Calculated properties

CdInF5 (C2/c) / r²SCAN / m_e* at 3° from the (100) plane normal 0.44 m_e / electron effective mass m_e* along the b direction 0.46 m_e / electron effective mass at 3° from the c axis 0.47 m_e
PbSbO2At (Cmcm) / r²SCAN / electron mass parallel to the a-axis 0.32 m_e / electron mass parallel to the c-axis 0.35 m_e / electron effective mass m_e* along the b direction 0.40 m_e
FrK2Ag3As2 (R-3m) / r²SCAN+rVV10 / conduction-band effective mass parallel to the ab plane 0.22 m_e / electron mass parallel to the c-axis 0.43 m_e
KTeO2Br (P21/m) / r²SCAN / electron effective mass m_e* along the b direction 0.39 m_e / electron effective mass along [10−1] 16 m_e / effective electron mass at 6° to the [101] direction 23 m_e
Al(OH)3 (ATH) (P212121) / r²SCAN / electron mass parallel to the c-axis 0.43 m_e / electron mass parallel to the a-axis 0.43 m_e / electron effective mass m_e* along the b direction 0.44 m_e
LiBaAuSe2 (Cmme) / r²SCAN+rVV10 / electron mass parallel to the a-axis 0.22 m_e / electron mass parallel to the c-axis 0.29 m_e / electron effective mass m_e* along the b direction 0.85 m_e
ZnBeSe2 (P-4m2) / r²SCAN / conduction-band effective mass parallel to the ab plane 0.20 m_e / electron mass parallel to the c-axis 0.59 m_e
CaTi2O4-type triiron tetraoxide / r²SCAN+U / electron effective mass m_e* along the b direction 7.2 m_e / electron mass parallel to the a-axis 16 m_e / electron mass parallel to the c-axis 22 m_e
Na2Pd3O7 (P-1) / r²SCAN / effective electron mass at 21° to the [10−1] direction 2.1 m_e / electron mass 15° off the ab-plane normal 2.8 m_e / effective electron mass along a direction 6° from [010] 4.4 m_e
C15H17N3O (P-1) / r²SCAN+rVV10 / effective electron mass along a direction 3° from [010] 1.8 m_e / effective electron mass at 31° to the [10−1] direction 21 m_e / effective electron mass at 14° to the [1−11] direction 42 m_e
BaTiIrO6 (P312) / r²SCAN / conduction-band effective mass parallel to the ab plane 5.0 m_e / electron mass parallel to the c-axis 3.1 m_e
ScNbO4 (I41/a) / r²SCAN / conduction-band effective mass parallel to the ab plane 1.7 m_e / electron mass parallel to the c-axis 46 m_e
LiPaBr4 (C2/m) / r²SCAN+rVV10 / electron mass parallel to the c-axis 0.95 m_e / electron effective mass m_e* along the b direction 1.5 m_e
NaVCl2F4 (C2/m) / r²SCAN / m_e* at 4° from the (100) plane normal 2.9 m_e / electron effective mass m_e* along the b direction 12 m_e / electron effective mass at 4° from the c axis 13 m_e
C6H4N8O3 (C2/c) / r²SCAN+rVV10 / electron effective mass m_e* along the b direction 5.3 m_e / electron effective mass at 5° from the c axis 6.0 m_e / m_e* at 5° from the (100) plane normal 13 m_e
CaZrO3 (Pbam) / r²SCAN / electron mass parallel to the a-axis 0.51 m_e / electron effective mass m_e* along the b direction 0.62 m_e / electron mass parallel to the c-axis 2.6 m_e